Simulation summary

## L12 Pt3Zn in Pm-3m, (111) surface, 6.7 Å film
GGA-PBE results
remark: doubtful: it includes the strain energy of another functional's geometry
surface energy per unit area: 1.34 J/m^2

## NbAs in I41md, (110) surface, 6.1 Å film
MACE-MPA-0 (machine-learned potential) results
surface energy per unit area: 1.69 J/m^2

## KBiS2 in R-3m, (11-20) surface, 6.2 Å film
GGA-PBE results
surface energy per unit area: 0.50 J/m^2

## yttrium hypocarbide electride in #166, (112̄0) facet, 5.4 Å film
PET-OMAD-S (machine-learned potential) results
surface energy per unit area: 1.23 J/m^2

## Li2Bi2Se3S in Imm2, (100) surface, 11.2 Å film
RPBE results
remark: doubtful: it includes the strain energy of another functional's geometry
surface energy per unit area: 0.09 J/m^2

## Mo₂PdPt₃ in #25, (110) facet, 4.5 Å film
PET-OMat-S (machine-learned potential) results
surface energy per unit area: 1.77 J/m^2

## Pb₄SeSnTe₄ in #160, (112̄0) facet, 4.5 Å film
PET-OMAD-S (machine-learned potential) results
surface energy per unit area: 0.24 J/m^2

## GeSiTaTi in #8, (010) facet, 5.4 Å film
GGA-PBE results
surface energy per unit area: 1.68 J/m^2

## hcp copper in #194, (0001) facet, 22.7 Å film
WC results
remark: doubtful: it includes the strain energy of another functional's geometry
surface energy per unit area: 1.59 J/m^2
observed: Cu (fcc, Fm-3m): mean surface energy = 1.7 J/m²

## CsCl-type GdCd in Pm-3m, (110) surface, 5.3 Å film
GGA-PBEsol results
surface energy per unit area: 1.02 J/m^2

## YInN2 in P4/mmm, (110) surface, 9.6 Å film
PET-OMAD-S (machine-learned potential) results
surface energy per unit area: 0.94 J/m^2

## tetragonal AGS, (110) facet, 6.0 Å film
GGA-PBEsol results
surface energy per unit area: 0.45 J/m^2

## alpha-zirconium in #194, (0001) facet, 12.9 Å film
GGA-PBE results
surface energy per unit area: 1.59 J/m^2
observed: Zr (α (hcp), P63/mmc): mean surface energy = 1.9 J/m²

## ordered PbSe₀.₅Te₀.₅ in #166, (112̄0) facet, 8.9 Å film
GGA-PBE results
remark: doubtful: it includes the strain energy of another functional's geometry
surface energy per unit area: 0.22 J/m^2

## ordered Ni₂Ge₀.₅Si₀.₅ in #31, (100) facet, 3.7 Å film
GGA-PBEsol results
surface energy per unit area: 2.01 J/m^2

## AlAuGa in #216, (110) facet, 10.8 Å film
GGA-PBE results
surface energy per unit area: 0.91 J/m^2

## Ni₂Pd₃PtSi₃ in #38, (010) facet, 5.3 Å film
GGA-PBEsol results
surface energy per unit area: 2.15 J/m^2

## HfTiSi2 in P21/m, (010) surface, 3.7 Å film
PET-MAD-S 1.6 (machine-learned potential) results
surface energy per unit area: 1.96 J/m^2

## N₂TaW in #26, (010) facet, 5.8 Å film
GGA-PBE results
surface energy per unit area: 2.49 J/m^2

## In2S3 in R-3c, (0001) surface, 8.8 Å film
LDA results
remark: doubtful: it includes the strain energy of another functional's geometry
surface energy per unit area: 0.18 J/m^2

## alpha-elemental gallium, (010) facet, 15.6 Å film
PET-MAD-S 1.6 (machine-learned potential) results
surface energy per unit area: 1.02 J/m^2
observed: Ga (Cmce): mean surface energy = 0.77 J/m² (293 K)

## CuO in P42/mmc, (101) surface, 10.3 Å film
GGA-PBE results
surface energy per unit area: 0.61 J/m^2

## ordered Ta₀.₅Nb₀.₅C in #166, (112̄0) facet, 9.4 Å film
SevenNet-l3i5 (machine-learned potential) results
surface energy per unit area: 2.44 J/m^2

## alpha-cristobalite-like carbon dioxide in #92, (001) facet, 12.7 Å film
BLYP results
remark: doubtful: it includes the strain energy of another functional's geometry
surface energy per unit area: -0.93 J/m^2

## Hf₄N₃ in #139, (100) facet, 4.5 Å film
GGA-PBE results
surface energy per unit area: 1.54 J/m^2

## CaMgO₄ in #14, (001) facet, 10.3 Å film
r²SCAN results
remark: doubtful: it includes the strain energy of another functional's geometry
surface energy per unit area: 0.73 J/m^2

## distrontium copper trioxide in #71, (001) facet, 6.3 Å film
PBEsol+D3(BJ) results
remark: doubtful: it includes the strain energy of another functional's geometry
surface energy per unit area: 1.03 J/m^2

## NaSn₂ in #69, (100) facet, 7.0 Å film
GGA-PBE results
remark: doubtful: it includes the strain energy of another functional's geometry
surface energy per unit area: 0.24 J/m^2

## Al2O3 in R3m, (11-20) surface, 9.0 Å film
PET-MAD-S 1.6 (machine-learned potential) results
surface energy per unit area: 1.71 J/m^2
observed: Al2O3 (phase not stated): mean surface energy = 0.9 J/m²

## C₅HfMo₂Ta₂ in #12, (110) facet, 8.9 Å film
MACE-MPA-0 (machine-learned potential) results
surface energy per unit area: 2.69 J/m^2

## lanthanum lutetium oxide in #62, (100) facet, 12.0 Å film
GGA-PBE results
surface energy per unit area: 1.00 J/m^2

## α-vanadia in #59, (010) facet, 17.3 Å film
GGA-PBEsol results
surface energy per unit area: 0.70 J/m^2